Calculations on H interstitial defect in the vicinity of the monoclinic HfO2(001)/a-SiO2 interface (2.3 Å into the monoclinic HfO2 from interface 2, bonded to 1 O at charge +1, bonded to 2 Hf at charge -1, Fermi level at the VBM of monoclinic HfO2, against H2 molecules) with HISS (remark: one site in one model; its depth differs with its charge; not checked against measurements) yield a defect formation energy in charge state +1 of -4.42 eV and a defect formation energy in charge state -1 of 5.58 eV.
Calculations on F on O's site in amorphous Ga-Zn oxide (Ga:Zn = 1:1) (at an O site originally bonded to Ga at 1.89 Å, Zn at 1.94 Å, Zn at 1.97 Å, Zn at 2.05 Å, Fermi level at the conduction band minimum, against ½F2 and ½O2) with r²SCAN (remark: a learned potential made the glass; not checked against measurements; one site in one model; includes a lasting rearrangement of the glass) yield a formation energy in charge state +1 of -0.20 eV and a formation energy in charge state -1 of 0.11 eV.
With r²SCAN+rVV10//rev-vdW-DF2, we obtain for BHOC(CH3)(CHC(CH3)(O)) adsorbed on Mo(111) (remark: the same calculation in rev-vdW-DF2 missed its lab check) a formation energy (gas-phase reference states: BH3, H2O, CH4, H2) of 0.95 eV.
Calculations on CH3O adsorbed on Si-terminated C49-TiSi2(021) (axes a < c < b) with rev-vdW-DF2 (remark: this method missed its lab check) yield an E_form (ref. CH4(g), H2O(g), H2(g)) of -0.38 eV.
With r²SCAN+rVV10//rev-vdW-DF2, we obtain for the Ru(CH3NC(CH3)NCH2) moiety bound to the (10-11) face of elemental ruthenium (remark: the same calculation in rev-vdW-DF2 missed its lab check) a formation energy (reference phases: Ru(s), CH4(g), NH3(g), H2(g)) of 3.95 eV.
With RPBE//rev-vdW-DF2, we obtain for CHCHCH adsorbed on Si-terminated CoSi2(111) (remark: the same calculation in rev-vdW-DF2 missed its lab check) a formation energy ΔEf with respect to gaseous CH4 and H2 of 4.14 eV.
Calculations on O at an interstitial site in amorphous InGaZnO4 formed by cooling at 270 K/ps (at a site where it rests at charge 0 as a peroxide ion, with O bonded to Ga at 2.10 Å, In at 2.19 Å, Ga at 2.28 Å, and O bonded to In at 2.22 Å, In at 2.24 Å, Fermi level at the conduction band minimum, against ½O2) with HISS (remark: a learned potential made the glass; not checked against measurements, and a related check on crystals missed; a single hole may be bound too weakly; one site in one model; includes a lasting rearrangement of the glass) yield a formation energy in charge state -1 of -0.34 eV.
Calculations on MoH2(cyclo[CCHCHCHCH])Cp adsorbed on Si-terminated Mo3Si(110) with r²SCAN+rVV10//rev-vdW-DF2 (remark: the same calculation in rev-vdW-DF2 missed its lab check) yield an energy of formation from Mo(s), CH4(g) and H2(g) of 10.68 eV.
Calculations on SiF adsorption on Si-terminated MnP-type RhSi(011), axes ordered b < a < c with rev-vdW-DF2 (remark: this method missed its lab check) yield an E_form (ref. HF(g), SiH4(g), H2(g)) of -1.85 eV.
With RPBE//rev-vdW-DF2, we obtain for TaI on Si-terminated TaSi2(10-12) (remark: the same calculation in rev-vdW-DF2 missed its lab check) an energy of formation from Ta(s), HI(g) and H2(g) of -1.62 eV.
Calculations on P2 on Al-terminated Al3Ti(110) with RPBE//rev-vdW-DF2 (remark: the same calculation in rev-vdW-DF2 missed its lab check) yield a formation energy ΔEf with respect to gaseous PH3 and H2 of -1.44 eV.
Calculations on N on O's site in amorphous In-Ga-Zn oxide (In:Ga:Zn = 5:1:6) (at an O site originally bonded to Zn at 1.91 Å, Zn at 1.93 Å, Zn at 1.94 Å, Zn at 1.98 Å, Fermi level at the conduction band minimum, against ½N2 and ½O2) with HSE06 (remark: a learned potential made the glass; not checked against measurements, and a related check on crystals missed; a single hole may be bound too weakly; one site in one model) yield a formation energy in charge state 0 of 5.05 eV.
With r²SCAN+rVV10//rev-vdW-DF2, we obtain for cyclo[CH2CHCHCHCHCH] adsorbed on Rh(111) (remark: the same calculation in rev-vdW-DF2 missed its lab check; the slab's lower magnetic state isn't used) a formation energy ΔEf with respect to gaseous CH4 and H2 of 4.49 eV.
With optB88-vdW//rev-vdW-DF2, we obtain for CHCHCCH adsorbed on Ir(211) (remark: the same calculation in rev-vdW-DF2 missed its lab check) a formation energy ΔEf with respect to gaseous CH4 and H2 of 3.43 eV.
Calculations on SiHOCH(CH2N(CH3)2)(CH3) on the Ni-terminated δ-Ni2Si(100) surface (b < a < c) with rev-vdW-DF2 (remark: this method missed its lab check) yield a formation energy against CH4(g), NH3(g), H2O(g), SiH4(g) and H2(g) of 1.53 eV.
With optB88-vdW//rev-vdW-DF2, we obtain for Ir(cyclo[CCHCHCHCH])(CO)2 adsorbed on Si-terminated IrSi(011) (axes b < a < c) (remark: the same calculation in rev-vdW-DF2 missed its lab check) a formation energy (reference phases: Ir(s), CH4(g), H2O(g), H2(g)) of 7.96 eV.
With RPBE//rev-vdW-DF2, we obtain for Ru(dmbd) adsorbed on Al-terminated RuAl(100) (dmbd: 2,3-dimethylbutadiene) (remark: the same calculation in rev-vdW-DF2 missed its lab check) an energy of formation from Ru(s), CH4(g) and H2(g) of 6.06 eV.
With DD-PBE0, we obtain for one N atom replacing one O atom in amorphous In-Ga-Zn oxide (In:Ga:Zn atomic ratio 2:2:1) (original site bonds O–Ga 1.84 Å, O–Zn 2.02 Å, O–In 2.09 Å, EF = E_CBM, chemical potentials from ½N2 and ½O2) (remark: a learned potential made the glass; not checked against measurements, and a related check on crystals missed; one site in one model) a formation energy in charge state +1 of 5.93 eV and a formation energy in charge state -1 of 3.86 eV.
With rev-vdW-DF2, we obtain for SiFI adsorbed on the Si-terminated (112) surface of tetragonal WSi2 (remark: this method missed its lab check) a formation energy (gas-phase reference states: HF, SiH4, HI, H2) of -2.71 eV.
With DD-PBE0, we obtain for (H2)_i in amorphous In–Ga–Zn–O (In:Ga:Zn = 2:1:2) (averaged over sites adjacent to voids, EF at the CBM, relative to H2 gas) (remark: a learned potential made the glass; not checked against measurements) an energy to form the defect with net charge 0 and H2 intact of 0.25 eV.
Calculations on H interstitial close to the Si(001)/Al2O3 interface (0.2 Å into the Si from interface 2, the lower (001) face of Si against Al2O3, bonded to 1 O at charge +1, bonded to 1 Si at charge -1, Fermi level at the VBM of Si, against H2 molecules) with r²SCAN (remark: one site in one model; not checked against measurements) yield a defect formation energy in charge state +1 of 0.56 eV, a defect formation energy in charge state 0 of 1.12 eV and a defect formation energy in charge state -1 of 1.32 eV.
With DD-PBE0, we obtain for interstitial O in a non-crystalline In-Ga-Zn mixed oxide (In:Ga:Zn = 1:1:4 by moles of metal) (at a site where it rests at charge 0 as a peroxide ion, with O bonded to Zn at 2.03 Å, Zn at 2.10 Å, Zn at 2.11 Å, and O bonded to Zn at 1.96 Å, In at 2.26 Å, Fermi level at the conduction band minimum, against ½O2) (remark: a learned potential made the glass; not checked against measurements, and a related check on crystals missed; a single hole may be bound too weakly; one site in one model) a formation energy in charge state -1 of -0.02 eV.
Calculations on W(110) with adsorbed CHCH(O)CHCHC with rev-vdW-DF2 (remark: this method missed its lab check) yield an E_form (ref. CH4(g), H2O(g), H2(g)) of 3.13 eV.
With r²SCAN+rVV10//rev-vdW-DF2, we obtain for cyclo-CCCH2CHCCCHCH_ads at the Al/Ir-terminated IrAl(110) surface (remark: the same calculation in rev-vdW-DF2 missed its lab check) a formation energy ΔEf with respect to gaseous CH4 and H2 of 10.40 eV.
With HSE06, we obtain for an O vacancy near the HfO2/SiO2/Si0.5Ge0.5(001) interface (Si0.5Ge0.5 strained to Si) (2.2 Å into the amorphous SiO2 from interface 1, the upper (001) face of Si0.5Ge0.5 against SiO2, at a site bonded to 2 Si, Fermi level at the VBM of Si0.5Ge0.5, against O2 molecules) (remark: one site in one model; not checked against measurements) a defect formation energy in charge state 0 of 5.41 eV.
Calculations on (O2)_i in amorphous In–Ga–Zn–O (In:Ga:Zn = 1:1:2) (site beside a cavity, triplet O2 when q = 0, no metal–O bond at either end, n-type limit with EF at the CBM, vs. O2 gas) with r²SCAN (remark: a learned potential made the glass; not checked against measurements, and a related check on crystals missed; without dispersion; one site in one model) yield a formation energy in charge state 0 of 0.38 eV.
With optB88-vdW//rev-vdW-DF2, we obtain for TaNF3 adsorbed on the N termination of epsilon-TaN(10-11) (remark: the same calculation in rev-vdW-DF2 missed its lab check) a formation energy (reference phases: Ta(s), HF(g), NH3(g), H2(g)) of -7.60 eV.
Calculations on cyclo[CH2CH2CH2CH2CH] adsorbed on Al-terminated θ-CuAl2(001) with r²SCAN+rVV10//rev-vdW-DF2 (remark: the same calculation in rev-vdW-DF2 missed its lab check) yield a formation energy ΔEf with respect to gaseous CH4 and H2 of 3.97 eV.
With r²SCAN, we obtain for V_N near the a-Al2O3/a-Si3N4 interface (0.2 Å from interface 2 in a-Si3N4, coordinated by 2 Al and 2 Si, EF at the a-Si3N4 VBM, chemical potential referenced to N2 molecules) (remark: one site in one model; not checked against measurements) a defect formation energy in charge state +1 of 3.00 eV, a defect formation energy in charge state 0 of 4.01 eV and a defect formation energy in charge state -1 of 5.72 eV.
Calculations on O interstitial close to the Si(001)/Si4O5N2 interface (5.0 Å into the amorphous Si4O5N2 from interface 2, bonded to 1 N + 1 Si at charge 0, bonded to 2 Si at charge -2, Fermi level at the VBM of Si, against O2 molecules) with HSE06 (remark: one site in one model; not checked against measurements) yield a defect formation energy in charge state 0 of -0.01 eV.
Calculations on CN adsorbed on Si-terminated ZrSi2(021) (axes c < a < b) with rev-vdW-DF2 (remark: this method missed its lab check) yield an E_form (ref. CH4(g), NH3(g), H2(g)) of 1.86 eV.
Calculations on cyclo-C(CH2CH3)CH2CH2CH2CH2_ads at the Al/Co-terminated CoAl(110) surface with optB88-vdW//rev-vdW-DF2 (remark: the same calculation in rev-vdW-DF2 missed its lab check; some starts fell apart, so it may be short-lived) yield a formation energy ΔEf with respect to gaseous CH4 and H2 of 5.00 eV.